Calculated properties

According to r2SCAN, YZn11Ga [C2/m] has a plasma energy ħω_p of 5.81 eV, a square root of the mean-square Fermi velocity of 9.62 ×10⁵ m/s, a ρλ of 15.0 ×10⁻¹⁶ Ω m², a minimum plasma frequency of 5.19 eV, an ω_p,max of 6.85 eV and a ρ × λ (best axis) of 11.2 ×10⁻¹⁶ Ω m².
At the r2SCAN level, VSi [P213] shows a plasma energy ħω_p of 3.62 eV, a square root of the mean-square Fermi velocity of 3.91 ×10⁵ m/s and a ρλ of 15.0 ×10⁻¹⁶ Ω m².
According to r2SCAN, Ru4InSb12 [Im-3] has a plasma energy ħω_p of 2.01 eV, a square root of the mean-square Fermi velocity of 1.96 ×10⁵ m/s and a ρλ of 27.4 ×10⁻¹⁶ Ω m².
According to r2SCAN, Pd3Pt3In2 [Pmmm] has a plasma energy ħω_p of 4.78 eV, a square root of the mean-square Fermi velocity of 4.15 ×10⁵ m/s, a ρλ of 10.5 ×10⁻¹⁶ Ω m², a minimum plasma frequency of 4.27 eV, an ω_p,max of 5.16 eV and a ρ × λ (best axis) of 9.22 ×10⁻¹⁶ Ω m².
At the r2SCAN level, V2Co9Ga [P4/mmm] shows a plasma energy ħω_p of 3.27 eV, a square root of the mean-square Fermi velocity of 2.51 ×10⁵ m/s, a ρλ of 12.8 ×10⁻¹⁶ Ω m², a minimum plasma frequency of 1.97 eV, an ω_p,max of 3.75 eV and a ρ × λ (best axis) of 9.54 ×10⁻¹⁶ Ω m².
According to r2SCAN, SrIn [Cmcm] has a plasma energy ħω_p of 3.51 eV, a square root of the mean-square Fermi velocity of 5.97 ×10⁵ m/s, a ρλ of 26.1 ×10⁻¹⁶ Ω m², a minimum plasma frequency of 1.34 eV, an ω_p,max of 5.50 eV and a ρ × λ (best axis) of 11.6 ×10⁻¹⁶ Ω m².
At the r2SCAN level, La2GeSi3 [Pmm2] shows a plasma energy ħω_p of 5.17 eV, a square root of the mean-square Fermi velocity of 6.22 ×10⁵ m/s, a ρλ of 12.3 ×10⁻¹⁶ Ω m², a minimum plasma frequency of 3.73 eV, an ω_p,max of 6.13 eV and a ρ × λ (best axis) of 9.20 ×10⁻¹⁶ Ω m².
At the r2SCAN level, Hf5In2Al [I4/mmm] shows a plasma energy ħω_p of 3.68 eV, a square root of the mean-square Fermi velocity of 3.74 ×10⁵ m/s, a ρλ of 15.1 ×10⁻¹⁶ Ω m², a minimum plasma frequency of 2.61 eV, an ω_p,max of 4.11 eV and a ρ × λ (best axis) of 12.0 ×10⁻¹⁶ Ω m².
According to r2SCAN, ZrVPd6 [P4/mmm] has a plasma energy ħω_p of 3.44 eV, a square root of the mean-square Fermi velocity of 5.03 ×10⁵ m/s, a ρλ of 23.8 ×10⁻¹⁶ Ω m², a minimum plasma frequency of 3.18 eV, an ω_p,max of 3.56 eV and a ρ × λ (best axis) of 22.4 ×10⁻¹⁶ Ω m².
At the r2SCAN level, Y2Pd3Ge5 [Ibam] shows a plasma energy ħω_p of 3.06 eV, a square root of the mean-square Fermi velocity of 4.52 ×10⁵ m/s, a ρλ of 26.6 ×10⁻¹⁶ Ω m², a minimum plasma frequency of 2.35 eV, an ω_p,max of 3.37 eV and a ρ × λ (best axis) of 22.3 ×10⁻¹⁶ Ω m².
According to r2SCAN, La2Ni4IrSn3 [P-4m2] has a plasma energy ħω_p of 3.57 eV, a square root of the mean-square Fermi velocity of 3.49 ×10⁵ m/s, a ρλ of 14.5 ×10⁻¹⁶ Ω m², a minimum plasma frequency of 2.00 eV, an ω_p,max of 4.14 eV and a ρ × λ (best axis) of 10.9 ×10⁻¹⁶ Ω m².
According to r2SCAN, TaMn2Ni9 [P4/mmm] has a plasma energy ħω_p of 3.37 eV, a square root of the mean-square Fermi velocity of 3.24 ×10⁵ m/s, a ρλ of 17.0 ×10⁻¹⁶ Ω m², a minimum plasma frequency of 2.43 eV, an ω_p,max of 3.75 eV and a ρ × λ (best axis) of 14.2 ×10⁻¹⁶ Ω m².